Calculated properties

Q: What does r2SCAN give for CoHf2N2 [I4/mmm]?
A: The G is 169 GPa, the E-modulus is 417 GPa, the Poisson's ratio is 0.23, the volumetric mass density is 12.6 g/cm³, the bulk modulus B is 256 GPa and the AU is 0.21.

Q: What does r2SCAN+rVV10 give for Cs2HgBr4 [P21/c]?
A: The formation energy per atom is -1.44 eV atom⁻¹.